DFT results

[PBEsol] Heusler LuCu2In (Fm-3m): calculated energy gap = 0.0 eV